Calculated properties

Nb6AlSn (space group Pm-3); PBEsol; average DOS within approximately ±0.4 eV of the Fermi level: 1.171 states/eV per atom
tetragonal Ir<sub>4</sub>PtAl<sub>5</sub> (space group No. 123); r²SCAN; average DOS within approximately ±0.4 eV of the Fermi level: 0.198 states/eV per atom
orthorhombic TaMoSe<sub>3</sub>Te (space group No. 25); r2SCAN+rVV10 (remark: doubtful: the cell's symmetry or starting geometry may have kept it from a lower structure); average DOS within approximately ±0.4 eV of the Fermi level: 0.567 states/eV per atom
La6NO5 (space group C2/m), neutral O vacancy (site 2 of 3), 36-atom cell; HLE17; average DOS within approximately ±0.4 eV of the Fermi level: 1.005 states/eV per atom
PdCuZnAl (space group P4mm), In substituting for Zn, 1 in 8; HSE06; average DOS within approximately ±0.4 eV of the Fermi level: 0.233 states/eV per atom
cubic Ti<sub>6</sub>PdAu (space group No. 200), platinum at the palladium position, 1/4 substitution; LDA; average DOS within approximately ±0.4 eV of the Fermi level: 1.256 states/eV per atom
Y2Ni4Ga3Si (space group P-4m2), neutral Y vacancy, 30-atom cell; r2SCAN+rVV10; average DOS within approximately ±0.4 eV of the Fermi level: 0.594 states/eV per atom
rhombohedral Hf<sub>2</sub>Zr<sub>2</sub>C<sub>3</sub>O (space group No. 166), nitrogen at the oxygen position, 1/4 substitution; HSE06; average DOS within approximately ±0.4 eV of the Fermi level: 0.232 states/eV per atom
Nb4TeS7 (space group P3m1); LAK; average DOS within approximately ±0.4 eV of the Fermi level: 0.509 states/eV per atom
tetragonal MnPt<sub>8</sub> (space group No. 139); r²SCAN; average DOS within approximately ±0.4 eV of the Fermi level: 0.974 states/eV per atom; near-E<sub>F</sub> spin polarization: 16.82 %; maximum local spin moment: 3.997 μ_B
Mg14NbBi (space group P-6m2), neutral Mg vacancy (next to 12 Mg), 48-atom cell; LDA; average DOS within approximately ±0.4 eV of the Fermi level: 0.498 states/eV per atom
tetragonal Fe<sub>3</sub>PtPdNi<sub>3</sub> (space group No. 99), copper at the palladium position, 1/4 substitution; HSE06 (remark: doubtful: the cells may be in different spin or electronic states, so their differences needn't come from the stated change); average DOS within approximately ±0.4 eV of the Fermi level: 0.352 states/eV per atom; near-E<sub>F</sub> spin polarization: -54.55 %; net μ<sub>spin</sub> per cell: 50.57 μ_B